Relaxed structures from a DFT study of W(CH3)6 adsorbed on Si-terminated tetragonal WSi2(112) precovered with 7.2 H per nm²

They can include metastable forms and reference structures, such as a clean host or a free molecule. Learned potentials proposed many of the starting structures, and made any amorphous part.

A slab (C6H27Si60W25), relaxed in rev-vdW-DF2 with the first 48 atoms held:
118
Lattice="12.8777 0 0 -3.2607 9.6582 0 0 0 27.5" pbc="T T F"
Si 3.079 3.092 6
Si 9.518 3.092 6
Si -0.154 6.311 6
Si 6.285 6.311 6
Si 3.051 9.531 6
Si 9.49 9.531 6
Si 5.51 2.3 6.67
Si 11.949 2.3 6.67
Si 2.276 5.519 6.67
Si 8.715 5.519 6.67
Si -0.957 8.739 6.67
Si 5.482 8.739 6.67
W 1.479 1.485 7.322
W 7.918 1.485 7.322
W 4.685 4.705 7.322
W 11.124 4.705 7.322
W 1.451 7.924 7.322
W 7.89 7.924 7.322
Si 3.887 0.671 7.973
Si 10.326 0.671 7.973
Si 0.654 3.89 7.973
Si 7.093 3.89 7.973
Si 3.86 7.109 7.973
Si 10.299 7.109 7.973
Si 3.085 3.098 8.643
Si 9.524 3.098 8.643
Si -0.148 6.317 8.643
Si 6.29 6.317 8.643
Si 3.057 9.537 8.643
Si 9.496 9.537 8.643
W 5.493 2.283 9.294
W 11.932 2.283 9.294
W 2.26 5.503 9.294
W 8.699 5.503 9.294
W -0.973 8.722 9.294
W 5.465 8.722 9.294
Si 1.462 1.468 9.946
Si 7.901 1.468 9.946
Si 4.668 4.688 9.946
Si 11.107 4.688 9.946
Si 1.435 7.907 9.946
Si 7.874 7.907 9.946
Si 3.893 0.676 10.616
Si 10.332 0.676 10.616
Si 0.66 3.896 10.616
Si 7.099 3.896 10.616
Si 3.866 7.115 10.616
Si 10.304 7.115 10.616
W 3.092 3.103 11.27
W 9.513 3.084 11.282
W -0.146 6.314 11.265
W 6.279 6.312 11.287
W 3.07 9.524 11.278
W 9.476 9.539 11.275
Si 5.51 2.302 11.887
Si 11.943 2.29 11.887
Si 2.276 5.517 11.889
Si 8.704 5.518 11.884
Si -0.955 8.732 11.88
Si 5.467 8.742 11.905
Si 11.126 4.686 12.746
Si 1.459 1.464 12.777
Si 7.907 1.452 12.814
Si 4.66 4.675 12.807
Si 1.416 7.901 12.805
Si 7.9 7.904 12.767
W 3.894 0.683 13.124
W 0.668 3.901 13.129
W 10.326 7.128 13.14
W 10.36 0.696 13.246
W 7.116 3.91 13.234
W 3.866 7.124 13.236
Si 3.052 3.042 13.889
Si 9.545 3.067 13.875
Si -0.19 6.269 13.887
Si 6.308 6.265 13.878
Si 3.021 9.499 13.887
Si 9.507 9.485 13.896
Si 5.614 2.198 14.5
Si -0.756 2.281 14.516
Si 8.978 5.415 14.469
Si 2.291 5.502 14.499
Si 5.74 8.555 14.52
Si -0.902 8.78 14.493
H 10.126 0.461 14.968
H 6.97 3.637 14.954
H 3.799 6.86 14.964
H 5.539 2.203 15.998
H 12.017 2.232 16.021
H 8.811 5.354 15.995
H 2.246 5.471 15.999
H 5.58 8.575 16.008
H -0.939 8.721 15.999
H 9.05 7.653 16.202
H -1.88 6.422 16.32
H 6.601 5.132 16.534
H 7.898 3.246 16.716
H -1.515 4.9 17.193
C -1.978 5.904 17.283
C 8.759 7.59 17.265
H 9.521 3.023 17.442
H 7.781 8.071 17.392
C 6.798 5.59 17.516
C 8.523 3.486 17.584
H 6.32 6.577 17.553
H 9.508 8.166 17.84
H -1.409 6.468 18.043
W 8.948 5.529 18.082
H 6.317 4.945 18.275
H 8.07 3.02 18.477
H 7.224 7.375 19.359
H 10.642 4.042 19.499
C 8 6.667 19.669
C 9.916 4.796 19.855
H 8.797 7.219 20.195
H 10.468 5.573 20.402
H 7.564 5.948 20.381
H 9.226 4.301 20.554

A slab (C6H27Si60W25), relaxed in rev-vdW-DF2 with the first 48 atoms held:
118
Lattice="12.8777 0 0 -3.2607 9.6582 0 0 0 27.5" pbc="T T F"
Si 3.079 3.092 6
Si 9.518 3.092 6
Si -0.154 6.311 6
Si 6.285 6.311 6
Si 3.051 9.531 6
Si 9.49 9.531 6
Si 5.51 2.3 6.67
Si 11.949 2.3 6.67
Si 2.276 5.519 6.67
Si 8.715 5.519 6.67
Si -0.957 8.739 6.67
Si 5.482 8.739 6.67
W 1.479 1.485 7.322
W 7.918 1.485 7.322
W 4.685 4.705 7.322
W 11.124 4.705 7.322
W 1.451 7.924 7.322
W 7.89 7.924 7.322
Si 3.887 0.671 7.973
Si 10.326 0.671 7.973
Si 0.654 3.89 7.973
Si 7.093 3.89 7.973
Si 3.86 7.109 7.973
Si 10.299 7.109 7.973
Si 3.085 3.098 8.643
Si 9.524 3.098 8.643
Si -0.148 6.317 8.643
Si 6.29 6.317 8.643
Si 3.057 9.537 8.643
Si 9.496 9.537 8.643
W 5.493 2.283 9.294
W 11.932 2.283 9.294
W 2.26 5.503 9.294
W 8.699 5.503 9.294
W -0.973 8.722 9.294
W 5.465 8.722 9.294
Si 1.462 1.468 9.946
Si 7.901 1.468 9.946
Si 4.668 4.688 9.946
Si 11.107 4.688 9.946
Si 1.435 7.907 9.946
Si 7.874 7.907 9.946
Si 3.893 0.676 10.616
Si 10.332 0.676 10.616
Si 0.66 3.896 10.616
Si 7.099 3.896 10.616
Si 3.866 7.115 10.616
Si 10.304 7.115 10.616
W 3.093 3.103 11.27
W 9.513 3.085 11.282
W -0.146 6.314 11.266
W 6.278 6.312 11.286
W 3.069 9.524 11.278
W 9.477 9.537 11.275
Si 5.51 2.302 11.887
Si 11.943 2.29 11.887
Si 2.275 5.517 11.889
Si 8.701 5.517 11.888
Si -0.955 8.732 11.88
Si 5.467 8.743 11.902
Si 11.132 4.686 12.737
Si 1.458 1.46 12.779
Si 7.907 1.454 12.815
Si 4.659 4.673 12.809
Si 1.414 7.897 12.807
Si 7.9 7.907 12.763
W 3.893 0.681 13.126
W 0.671 3.901 13.127
W 10.326 7.129 13.142
W 10.36 0.699 13.245
W 7.112 3.907 13.237
W 3.865 7.123 13.236
Si 3.053 3.037 13.888
Si 9.547 3.071 13.875
Si -0.196 6.258 13.898
Si 6.308 6.268 13.871
Si 3.021 9.498 13.885
Si 9.508 9.477 13.898
Si 5.625 2.194 14.503
Si -0.72 2.251 14.511
Si 8.989 5.416 14.472
Si 2.3 5.49 14.498
Si 5.733 8.566 14.511
Si -0.879 8.751 14.492
H 10.137 0.465 14.968
H 7.003 3.65 14.966
H 3.802 6.861 14.964
H 5.548 2.194 16.003
H 12.068 2.197 16.014
H 8.699 5.33 15.985
H 2.254 5.46 15.998
H 5.58 8.581 16.001
H -0.912 8.702 15.998
H 11.067 5.003 16.184
H 8.376 7.637 16.184
H 9.76 3.173 16.53
H 6.567 6.292 16.53
C 10.952 5.529 17.147
H -1.479 6.527 17.06
H 9.876 8.021 17.078
C 8.889 7.546 17.155
H 8.241 2.955 17.453
C 9.245 3.424 17.468
H 6.369 4.784 17.471
C 6.823 5.794 17.475
H -1.35 4.952 17.894
H 8.29 8.106 17.897
W 8.884 5.475 17.989
H 9.812 2.968 18.298
H 6.363 6.364 18.301
H -2.136 7.37 18.975
C 10.036 6.65 19.404
H 7.42 3.975 19.655
C 8.177 4.747 19.884
H 10.591 5.944 20.044
H 9.319 7.192 20.043
H 8.97 4.279 20.486
H 7.696 5.528 20.491

A slab (C6H27Si60W25), relaxed in rev-vdW-DF2 with the first 48 atoms held:
118
Lattice="12.8777 0 0 -3.2607 9.6582 0 0 0 27.5" pbc="T T F"
Si 3.079 3.092 6
Si 9.518 3.092 6
Si -0.154 6.311 6
Si 6.285 6.311 6
Si 3.051 9.531 6
Si 9.49 9.531 6
Si 5.51 2.3 6.67
Si 11.949 2.3 6.67
Si 2.276 5.519 6.67
Si 8.715 5.519 6.67
Si -0.957 8.739 6.67
Si 5.482 8.739 6.67
W 1.479 1.485 7.322
W 7.918 1.485 7.322
W 4.685 4.705 7.322
W 11.124 4.705 7.322
W 1.451 7.924 7.322
W 7.89 7.924 7.322
Si 3.887 0.671 7.973
Si 10.326 0.671 7.973
Si 0.654 3.89 7.973
Si 7.093 3.89 7.973
Si 3.86 7.109 7.973
Si 10.299 7.109 7.973
Si 3.085 3.098 8.643
Si 9.524 3.098 8.643
Si -0.148 6.317 8.643
Si 6.29 6.317 8.643
Si 3.057 9.537 8.643
Si 9.496 9.537 8.643
W 5.493 2.283 9.294
W 11.932 2.283 9.294
W 2.26 5.503 9.294
W 8.699 5.503 9.294
W -0.973 8.722 9.294
W 5.465 8.722 9.294
Si 1.462 1.468 9.946
Si 7.901 1.468 9.946
Si 4.668 4.688 9.946
Si 11.107 4.688 9.946
Si 1.435 7.907 9.946
Si 7.874 7.907 9.946
Si 3.893 0.676 10.616
Si 10.332 0.676 10.616
Si 0.66 3.896 10.616
Si 7.099 3.896 10.616
Si 3.866 7.115 10.616
Si 10.304 7.115 10.616
W 3.092 3.103 11.27
W 9.513 3.084 11.281
W -0.146 6.314 11.265
W 6.279 6.312 11.288
W 3.07 9.524 11.278
W 9.476 9.538 11.275
Si 5.51 2.302 11.887
Si 11.944 2.289 11.887
Si 2.275 5.517 11.889
Si 8.704 5.517 11.884
Si -0.955 8.732 11.88
Si 5.467 8.742 11.905
Si 11.126 4.686 12.745
Si 1.459 1.463 12.78
Si 7.907 1.452 12.813
Si 4.661 4.675 12.807
Si 1.416 7.901 12.804
Si 7.9 7.904 12.768
W 3.894 0.683 13.124
W 0.668 3.901 13.129
W 10.326 7.127 13.14
W 10.361 0.696 13.246
W 7.116 3.91 13.234
W 3.866 7.124 13.236
Si 3.053 3.041 13.888
Si 9.546 3.066 13.874
Si -0.19 6.269 13.887
Si 6.308 6.265 13.878
Si 3.021 9.499 13.887
Si 9.507 9.484 13.896
Si 5.616 2.195 14.5
Si -0.757 2.282 14.515
Si 8.978 5.414 14.468
Si 2.293 5.5 14.499
Si 5.741 8.553 14.521
Si -0.901 8.778 14.493
H 10.123 0.46 14.967
H 6.961 3.642 14.955
H 3.796 6.862 14.964
H 5.539 2.2 15.999
H 12.018 2.231 16.021
H 8.816 5.348 15.995
H 2.247 5.469 15.999
H 5.585 8.57 16.01
H -0.937 8.717 15.999
H 9.092 7.635 16.234
H -1.853 6.383 16.304
H 6.62 5.155 16.558
H 7.882 3.235 16.707
H -1.488 4.843 17.147
C -1.941 5.85 17.259
C 8.816 7.558 17.3
H 9.522 2.979 17.383
H 7.844 8.045 17.448
C 8.534 3.452 17.561
C 6.836 5.581 17.551
H 6.369 6.57 17.624
H 9.577 8.117 17.875
H -1.355 6.395 18.019
W 8.994 5.481 18.082
H 6.359 4.917 18.297
H 8.1 2.976 18.458
H 10.696 3.946 19.438
H 7.319 7.326 19.423
C 8.089 6.599 19.705
C 9.987 4.703 19.822
H 8.901 7.128 20.232
H 10.563 5.463 20.37
H 7.652 5.871 20.409
H 9.307 4.206 20.528

A slab (C6H27Si60W25), relaxed in rev-vdW-DF2 with the first 48 atoms held:
118
Lattice="12.8777 0 0 -3.2607 9.6582 0 0 0 27.5" pbc="T T F"
Si 3.079 3.092 6
Si 9.518 3.092 6
Si -0.154 6.311 6
Si 6.285 6.311 6
Si 3.051 9.531 6
Si 9.49 9.531 6
Si 5.51 2.3 6.67
Si 11.949 2.3 6.67
Si 2.276 5.519 6.67
Si 8.715 5.519 6.67
Si -0.957 8.739 6.67
Si 5.482 8.739 6.67
W 1.479 1.485 7.322
W 7.918 1.485 7.322
W 4.685 4.705 7.322
W 11.124 4.705 7.322
W 1.451 7.924 7.322
W 7.89 7.924 7.322
Si 3.887 0.671 7.973
Si 10.326 0.671 7.973
Si 0.654 3.89 7.973
Si 7.093 3.89 7.973
Si 3.86 7.109 7.973
Si 10.299 7.109 7.973
Si 3.085 3.098 8.643
Si 9.524 3.098 8.643
Si -0.148 6.317 8.643
Si 6.29 6.317 8.643
Si 3.057 9.537 8.643
Si 9.496 9.537 8.643
W 5.493 2.283 9.294
W 11.932 2.283 9.294
W 2.26 5.503 9.294
W 8.699 5.503 9.294
W -0.973 8.722 9.294
W 5.465 8.722 9.294
Si 1.462 1.468 9.946
Si 7.901 1.468 9.946
Si 4.668 4.688 9.946
Si 11.107 4.688 9.946
Si 1.435 7.907 9.946
Si 7.874 7.907 9.946
Si 3.893 0.676 10.616
Si 10.332 0.676 10.616
Si 0.66 3.896 10.616
Si 7.099 3.896 10.616
Si 3.866 7.115 10.616
Si 10.304 7.115 10.616
W 3.093 3.103 11.271
W 9.512 3.086 11.283
W -0.145 6.314 11.267
W 6.281 6.311 11.289
W 3.068 9.524 11.276
W 9.477 9.538 11.274
Si 5.51 2.303 11.89
Si 11.944 2.291 11.885
Si 2.274 5.517 11.886
Si 8.705 5.514 11.896
Si -0.955 8.732 11.881
Si 5.464 8.745 11.89
Si 11.121 4.685 12.749
Si 1.456 1.461 12.781
Si 7.907 1.458 12.81
Si 4.661 4.674 12.806
Si 1.415 7.899 12.809
Si 7.91 7.901 12.755
W 3.893 0.682 13.128
W 0.668 3.9 13.128
W 10.327 7.126 13.139
W 10.361 0.697 13.234
W 7.114 3.909 13.246
W 3.864 7.123 13.229
Si 3.053 3.039 13.888
Si 9.542 3.064 13.883
Si -0.192 6.262 13.89
Si 6.314 6.262 13.878
Si 3.021 9.505 13.881
Si 9.503 9.477 13.897
Si 5.612 2.206 14.505
Si -0.747 2.267 14.51
Si 9.011 5.403 14.524
Si 2.308 5.489 14.494
Si 5.732 8.562 14.451
Si -0.891 8.759 14.499
H 10.123 0.4 14.95
H 6.996 3.64 14.973
H 3.808 6.873 14.959
H 5.53 2.195 16.003
H 12.041 2.208 16.014
H 8.875 5.38 16.024
H 2.269 5.467 15.996
H 5.481 8.565 15.957
H -0.933 8.703 16.006
H 8.345 1.172 16.304
H 7.811 8.193 16.28
H 6.491 6.375 16.516
H 3.318 9.448 16.531
H 11.378 0.055 17.177
H 9.842 1.543 17.212
C 7.675 8.711 17.244
C 8.861 1.054 17.27
H 4.977 6.117 17.437
H 3.107 7.924 17.442
C 5.977 6.596 17.462
C 3.551 8.939 17.476
H 8.255 1.583 18.028
H 8.243 8.133 17.997
W 5.594 8.622 18.044
H 6.552 6.121 18.276
H 3.06 9.491 18.296
H 10.691 0.843 19.1
C 9.983 0.112 19.505
H 4.12 7.096 19.648
C 4.869 7.864 19.913
H 9.259 0.636 20.15
H 7.273 9.051 20.133
H 5.65 7.385 20.52
H 4.372 8.629 20.526

A slab (C6H27Si60W25), relaxed in rev-vdW-DF2 with the first 48 atoms held:
118
Lattice="12.8777 0 0 -3.2607 9.6582 0 0 0 27.5" pbc="T T F"
Si 3.079 3.092 6
Si 9.518 3.092 6
Si -0.154 6.311 6
Si 6.285 6.311 6
Si 3.051 9.531 6
Si 9.49 9.531 6
Si 5.51 2.3 6.67
Si 11.949 2.3 6.67
Si 2.276 5.519 6.67
Si 8.715 5.519 6.67
Si -0.957 8.739 6.67
Si 5.482 8.739 6.67
W 1.479 1.485 7.322
W 7.918 1.485 7.322
W 4.685 4.705 7.322
W 11.124 4.705 7.322
W 1.451 7.924 7.322
W 7.89 7.924 7.322
Si 3.887 0.671 7.973
Si 10.326 0.671 7.973
Si 0.654 3.89 7.973
Si 7.093 3.89 7.973
Si 3.86 7.109 7.973
Si 10.299 7.109 7.973
Si 3.085 3.098 8.643
Si 9.524 3.098 8.643
Si -0.148 6.317 8.643
Si 6.29 6.317 8.643
Si 3.057 9.537 8.643
Si 9.496 9.537 8.643
W 5.493 2.283 9.294
W 11.932 2.283 9.294
W 2.26 5.503 9.294
W 8.699 5.503 9.294
W -0.973 8.722 9.294
W 5.465 8.722 9.294
Si 1.462 1.468 9.946
Si 7.901 1.468 9.946
Si 4.668 4.688 9.946
Si 11.107 4.688 9.946
Si 1.435 7.907 9.946
Si 7.874 7.907 9.946
Si 3.893 0.676 10.616
Si 10.332 0.676 10.616
Si 0.66 3.896 10.616
Si 7.099 3.896 10.616
Si 3.866 7.115 10.616
Si 10.304 7.115 10.616
W 3.092 3.102 11.269
W 9.512 3.085 11.282
W -0.144 6.312 11.263
W 6.279 6.312 11.287
W 3.069 9.524 11.277
W 9.475 9.539 11.274
Si 5.51 2.303 11.889
Si 11.941 2.291 11.889
Si 2.277 5.516 11.889
Si 8.704 5.516 11.892
Si -0.955 8.731 11.871
Si 5.468 8.743 11.904
Si 1.457 1.465 12.776
Si 7.907 1.454 12.817
Si 4.66 4.673 12.809
Si 11.122 4.687 12.752
Si 1.419 7.898 12.797
Si 7.902 7.905 12.77
W 3.894 0.682 13.126
W 0.67 3.901 13.128
W 10.327 7.128 13.136
W 10.358 0.698 13.245
W 7.114 3.909 13.238
W 3.865 7.125 13.238
Si 3.05 3.037 13.893
Si 9.543 3.076 13.875
Si -0.19 6.259 13.885
Si 6.31 6.263 13.873
Si 3.022 9.501 13.888
Si 9.507 9.488 13.897
Si -0.891 8.752 14.437
Si 5.62 2.2 14.501
Si -0.744 2.272 14.516
Si 8.979 5.425 14.518
Si 2.29 5.502 14.498
Si 5.742 8.553 14.518
H 10.126 0.466 14.967
H 6.982 3.639 14.963
H 3.793 6.867 14.966
H 5.532 2.196 15.998
H 12.02 2.239 16.017
H 8.827 5.405 16.016
H 2.239 5.472 15.999
H -0.918 8.609 15.971
H 5.6 8.562 16.01
H 2.612 1.255 16.223
H 1.238 9.618 16.33
H 9.696 8.27 16.391
H -1.821 6.466 16.494
H 1.577 8.085 17.191
C 2.243 1.13 17.255
H 1.254 1.599 17.335
H -0.262 6.202 17.337
C 1.109 9.086 17.281
H 12.662 0.089 17.365
C -1.266 6.667 17.419
C 9.872 8.755 17.366
H 2.94 1.678 17.916
W -0.873 8.694 18.004
H 9.363 8.134 18.127
H 1.652 9.637 18.07
H -1.79 6.171 18.256
H 0.603 0.836 19.267
H 0.783 7.16 19.437
C 1.37 0.122 19.584
C 0.036 7.898 19.781
H 2.143 0.661 20.159
H -2.35 9.037 20.256
H -0.68 7.38 20.436
H 0.559 8.661 20.377
